Computed values

We ran the Boltzmann equation for a metal (r2SCAN, scaled by Ziman's formula, with PBEsol's spin-orbit correction) on hexagonal zirconium tantalum boride ZrTa2B6 [No. 191] (spin-orbit: if heavy) and found that its phonon-limited resistivity at 77 K by Ziman's formula in r2SCAN, with any correction for spin-orbit coupling is 0.86 μΩ cm.